First-principles data

| formula | system | functional | remark | result |
|---|---|---|---|---|
| gallium on the hafnium site near the interface of a-HfO2 on a-InGaZn4O7 | 0.4 Å from interface 2 in a-HfO2, coordinated by 7 O | DFT (r2SCAN) | one site in one model; a metastable level in HSE06; involves a charge at which the stack's own anions bond to each other; the same calculation in HSE06 missed its lab check | +1/0 CTL referenced to the VBM of amorphous InGaZn4O7 0.85 eV |
| oxygen interstitial close to the amorphous Al2O3/amorphous InGaZn4O7 interface | 0.1 Å inside a-Al2O3 from interface 1, coordinated by 2 O (q = +2) or by 2 Al and 3 Zn (q = -2) | DFT (r2SCAN) | one site in one model; a metastable level in HSE06; the glass itself may hold the carrier; the defect moves or rebonds away from this site; not converged with the cell's size; its depth differs with its charge; the same calculation in HSE06 missed its lab check | +2/-1 CTL referenced to the VBM of amorphous InGaZn4O7 0.14 eV |